[scalar-relativistic Hartree-Fock] single gas-phase pair of neutral Ar and Pt atoms, lowest electronic state found, relative to the separate atoms (remark: not checked against measurements; lacks spin-orbit coupling, which matters here): energy relative to the separated atoms at R = 2.8 Å = 0.305 eV
[scalar-relativistic LDA] single gas-phase pair of neutral He and Tc atoms, lowest electronic state found, relative to the separate atoms (remark: not checked against measurements): energy relative to the separated atoms at R = 0.7 Å = 68.28 eV, energy relative to the separated atoms at R = 0.8 Å = 41.34 eV, energy relative to the separated atoms at R = 0.9 Å = 25.29 eV, energy relative to the separated atoms at R = 1 Å = 15.37 eV, energy relative to the separated atoms at R = 1.1 Å = 9.209 eV, energy relative to the separated atoms at R = 1.2 Å = 5.431 eV
[scalar-relativistic ωB97M-V] an isolated pair of neutral Cd atoms, lowest electronic state found, relative to the separate atoms (remark: not checked against measurements): energy relative to the separated atoms at R = 0.8 Å = 644.8 eV, energy relative to the separated atoms at R = 0.9 Å = 408.0 eV, energy relative to the separated atoms at R = 1 Å = 264.9 eV, energy relative to the separated atoms at R = 1.1 Å = 174.9 eV, energy relative to the separated atoms at R = 1.2 Å = 116.7 eV, energy relative to the separated atoms at R = 1.3 Å = 77.39 eV
[scalar-relativistic PBE0] an isolated pair of neutral V and Os atoms, lowest electronic state found, relative to the separate atoms (remark: not checked against measurements): energy relative to the separated atoms at R = 0.7 Å = 674.3 eV, energy relative to the separated atoms at R = 0.8 Å = 378.6 eV, energy relative to the separated atoms at R = 0.9 Å = 217.0 eV
[scalar-relativistic r2SCAN] an isolated pair of neutral Al and As atoms, lowest electronic state found, relative to the separate atoms (remark: not checked against measurements): energy relative to the separated atoms at R = 1.8 Å = 0.299 eV, energy relative to the separated atoms at R = 2 Å = -1.502 eV, energy relative to the separated atoms at R = 2.2 Å = -2.183 eV
[scalar-relativistic PBE0] single gas-phase pair of neutral K and Rb atoms, lowest electronic state found, relative to the separate atoms (remark: not checked against measurements): energy relative to the separated atoms at R = 0.6 Å = 750.0 eV, energy relative to the separated atoms at R = 0.7 Å = 473.2 eV, energy relative to the separated atoms at R = 0.8 Å = 313.6 eV, energy relative to the separated atoms at R = 0.9 Å = 211.1 eV, energy relative to the separated atoms at R = 1 Å = 143.0 eV, energy relative to the separated atoms at R = 1.1 Å = 99.32 eV
[scalar-relativistic MP2] single gas-phase pair of neutral Fe and Pb atoms, lowest electronic state found, relative to the separate atoms (remark: not checked against measurements): energy relative to the separated atoms at R = 0.8 Å = 475.8 eV, energy relative to the separated atoms at R = 0.9 Å = 296.1 eV
[scalar-relativistic Hartree-Fock] single gas-phase pair of neutral N and Kr atoms, lowest electronic state found, relative to the separate atoms (remark: not checked against measurements): energy relative to the separated atoms at R = 1.5 Å = 7.686 eV, energy relative to the separated atoms at R = 1.6 Å = 6.345 eV, energy relative to the separated atoms at R = 1.8 Å = 4.963 eV, energy relative to the separated atoms at R = 2 Å = 2.923 eV, energy relative to the separated atoms at R = 2.2 Å = 1.641 eV, energy relative to the separated atoms at R = 2.4 Å = 0.895 eV
[scalar-relativistic r2SCAN] an isolated pair of neutral As and Os atoms, lowest electronic state found, relative to the separate atoms (remark: not checked against measurements; lacks spin-orbit coupling, which matters here): energy relative to the separated atoms at R = 1.6 Å = 7.200 eV, energy relative to the separated atoms at R = 1.8 Å = -0.763 eV, energy relative to the separated atoms at R = 2 Å = -3.272 eV
[scalar-relativistic LDA] single gas-phase pair of neutral In and Pt atoms, lowest electronic state found, relative to the separate atoms (remark: not checked against measurements; lacks spin-orbit coupling, which matters here): energy relative to the separated atoms at R = 1.1 Å = 191.2 eV, energy relative to the separated atoms at R = 1.2 Å = 122.7 eV, energy relative to the separated atoms at R = 1.3 Å = 78.62 eV, energy relative to the separated atoms at R = 1.4 Å = 49.36 eV, energy relative to the separated atoms at R = 1.5 Å = 29.98 eV, energy relative to the separated atoms at R = 1.6 Å = 17.30 eV
[scalar-relativistic CCSD(T)] single gas-phase pair of neutral Na and Bi atoms, lowest electronic state found, relative to the separate atoms (remark: not checked against measurements; lacks spin-orbit coupling, which matters here): energy relative to the separated atoms at R = 2.6 Å = -0.754 eV
[scalar-relativistic Hartree-Fock] single gas-phase pair of neutral Ni and Lu atoms, lowest electronic state found, relative to the separate atoms (remark: not checked against measurements): energy relative to the separated atoms at R = 0.7 Å = 689.5 eV, energy relative to the separated atoms at R = 0.8 Å = 381.9 eV, energy relative to the separated atoms at R = 0.9 Å = 220.5 eV, energy relative to the separated atoms at R = 1 Å = 132.0 eV, energy relative to the separated atoms at R = 1.1 Å = 80.96 eV, energy relative to the separated atoms at R = 1.2 Å = 50.38 eV